Calculated properties

orthorhombic MoV in Imma, #74 by DFT-r2SCAN → density 8.50 g/cm³, energy above competing phases -2 meV/atom, cohesive energy 5.28 eV/atom, states at Fermi level 0.67 per eV per atom
orthorhombic Cr6MgSn in Cmcm, #63 by DFT-r2SCAN → density 5.93 g/cm³, cohesive energy 3.23 eV/atom
orthorhombic CuIrO2 in Pmmm, #47 by DFT-r2SCAN → density 10.43 g/cm³, energy above competing phases 146 meV/atom, cohesive energy 4.77 eV/atom, states at Fermi level 0.30 per eV per atom
rhombohedral Al2CoMn in R-3m, #166 by DFT-r2SCAN → density 5.27 g/cm³, energy above competing phases 268 meV/atom, cohesive energy 3.95 eV/atom, states at Fermi level 0.47 per eV per atom
orthorhombic GaMg2N4Sb in Pmn21, #31 by DFT-r2SCAN → density 4.79 g/cm³, energy above competing phases 0 meV/atom, cohesive energy 4.06 eV/atom
triclinic Cu7Ge3Ni2P10 in P1, #1, NSP calculation by r2SCAN+rVV10 → density 5.28 g/cm³, cohesive energy 4.05 eV/atom, states at Fermi level 0.278 per eV per atom
monoclinic Ba2GaGe2K2 in Pm, #6 by DFT-r2SCAN → density 3.18 g/cm³, energy above competing phases 38 meV/atom, cohesive energy 2.79 eV/atom, states at Fermi level 0.50 per eV per atom
monoclinic CrF7Sn in P21/c, #14 by r2SCAN+U+rVV10 → density 4.76 g/cm³, energy above competing phases 23 meV/atom
tetragonal Ba3InN4Sc in P4/nmm, #129 by DFT-r2SCAN → density 5.48 g/cm³, energy above competing phases 233 meV/atom, cohesive energy 4.28 eV/atom, states at Fermi level 0.48 per eV per atom
TaSn in I41/amd by DFT-r2SCAN → density 12.69 g/cm³, energy above competing phases 324 meV/atom, cohesive energy 5.34 eV/atom, states at Fermi level 0.68 per eV per atom
orthorhombic Fe2Ge in Pbcm, #57 by r2SCAN+rVV10 → density 8.14 g/cm³, energy above competing phases 105 meV/atom, cohesive energy 4.61 eV/atom, states at Fermi level 0.64 per eV per atom
orthorhombic HgNaTi in Pbcm, #57 by DFT-r2SCAN → density 6.69 g/cm³, energy above competing phases 50 meV/atom, cohesive energy 2.22 eV/atom, states at Fermi level 0.57 per eV per atom
orthorhombic GeSe3 in Pmn21, #31 by r2SCAN+rVV10 → density 4.67 g/cm³, energy above competing phases 45 meV/atom, cohesive energy 3.22 eV/atom; vs observed: GeSe3 (amorphous): density = 4.355 g/cm³ (293 K)
tetragonal MoN4Zn3 in I-42m, #121 by DFT-r2SCAN → density 6.00 g/cm³, cohesive energy 4.00 eV/atom
hexagonal As3Ba3Rh in P63/mmc, #194 by DFT-r2SCAN → density 4.96 g/cm³, energy above competing phases 352 meV/atom, cohesive energy 3.74 eV/atom, states at Fermi level 0.89 per eV per atom
tetragonal BHf4Ni in P4/mcc, #124 by DFT-r2SCAN → density 12.88 g/cm³, energy above competing phases 109 meV/atom, cohesive energy 6.37 eV/atom, states at Fermi level 0.71 per eV per atom
monoclinic AlAu6Si in C2, #5 by DFT-r2SCAN → density 14.63 g/cm³, energy above competing phases 59 meV/atom, cohesive energy 3.68 eV/atom, states at Fermi level 0.23 per eV per atom
monoclinic As3Cu2SrTa in C2, #5 by DFT-r2SCAN → density 6.49 g/cm³, energy above competing phases 67 meV/atom, cohesive energy 4.30 eV/atom
Cu2Si2O7 in R3 by r2SCAN+U → density 3.14 g/cm³, energy above competing phases 182 meV/atom
GeSiSe4 in P21/c by r2SCAN+rVV10 → density 3.95 g/cm³, energy above competing phases 8 meV/atom, cohesive energy 3.68 eV/atom
tetragonal ErFe4Ge2 in P42/mnm, #136, NSP calculation by DFT-r2SCAN → density 9.45 g/cm³, states at Fermi level 1.657 per eV per atom
tetragonal Fe2Ga2Ge3 in P-4m2, #115 by DFT-r2SCAN → density 6.24 g/cm³, energy above competing phases 80 meV/atom, cohesive energy 3.79 eV/atom, states at Fermi level 0.29 per eV per atom
trigonal Bi3GaTe6 in P3m1, #156 by r2SCAN+rVV10 → density 7.06 g/cm³, energy above competing phases 30 meV/atom, cohesive energy 2.84 eV/atom
hexagonal CuIr2O5 in P63/mmc, #194 by DFT-r2SCAN → density 9.77 g/cm³, energy above competing phases 294 meV/atom, cohesive energy 4.65 eV/atom, states at Fermi level 0.49 per eV per atom